Simulation summary

| compound | space group | case | functional | remark | result |
|---|---|---|---|---|---|
| ordered Si0.5Ge0.5O2 | Pmma | 2 + 2 superlattice | r2SCAN | - | electron effective mass m* 0.53 mₑ |
| Br3 Cl3 K2 Se1 | R3m | 1 + 1 superlattice | MACE-MPA-0 (machine-learned potential) | - | E_form -1.1 eV atom⁻¹ |
| fcc Cu | - | - | LDA | - | near-Fermi-level density of states (DOS, window half-width ≈ 0.4 eV) 0.288 states/eV per atom |
| hcp Pd | P63/mmc | - | RPBE | - | near-Fermi-level density of states (DOS, window half-width ≈ 0.4 eV) 1.811 states/eV per atom |
| ordered Hf0.5Ti0.5C | C2/m | - | LDA | - | near-Fermi-level density of states (DOS, window half-width ≈ 0.4 eV) 0.167 states/eV per atom |
| S1 Se1 W1 | - | 2D slab, two layers, parallel, S over Se | r²SCAN+rVV10 | doubtful | electron affinity 3.4 eV |
| Al4 As4 Ga1 In1 P2 | Pmm2 | 1 + 1 superlattice | LDA | - | electron effective mass m* 0.10 mₑ |
| ordered Hf0.5Ti0.5SiO4 | Cmmm | 2 + 2 superlattice | PBE | - | theoretical density 5.701 g/cm³; average nearest-neighbor distance 1.853 Å; a-axis lattice constant 6.360 Å; unit-cell parameter b 6.496 Å; cell length c 11.58 Å; Ti–neighbour distance averaged over the 6 closest atoms 1.974 Å |